Computed values

| Compound | Space group | System | Functional | Calculated electronic band gap [eV] |
|---|---|---|---|---|
| SnSiGe₂ | I4̄2d, #122 | biaxial ε∥ = -3%, (001) plane | HSE06@PBE | 0.77 |